Calculated properties

- monoclinic hafnium oxide, substitutional iridium on the hafnium site (Ir_Hf), in its lowest form at each charge: HSE06 (remark: the supercell may bias an open shell's anisotropy; not checked against measurements) ε(0/-1) − E_VBM at ΔV/V = -1.5% (hydrostatic) 2.648 eV, ε(0/-1) − E_VBM at ΔV/V = +1.5% (hydrostatic) 2.559 eV, (0/-1) charge transition level above the VBM at -2% biaxial strain in the (001) plane 2.782 eV, (0/-1) charge transition level above the VBM at +2% biaxial strain in the (001) plane 2.479 eV, ε(0/-1) − E_VBM under [100] uniaxial stress at -1% strain 2.643 eV, ε(0/-1) − E_VBM under [100] uniaxial stress at +1% strain 2.543 eV
- 4H-silicon carbide, interstitial hydrogen atom neighboring an interstitial oxygen atom (Hᵢ–Oᵢ), in its lowest form at each charge: HSE06 (remark: not checked against measurements) ε(+1/-1) − E_VBM at ΔV/V = -1.5% (hydrostatic) 2.433 eV, ε(+1/-1) − E_VBM at ΔV/V = +1.5% (hydrostatic) 2.405 eV, (+1/-1) charge transition level above the VBM at +2% biaxial strain in the (001) plane 2.263 eV, (+1/-1) charge transition level above the VBM at -1% strain under uniaxial stress along [100], most favorable defect orientation 2.346 eV, (+1/-1) charge transition level above the VBM at +1% strain under uniaxial stress along [100], most favorable defect orientation 2.364 eV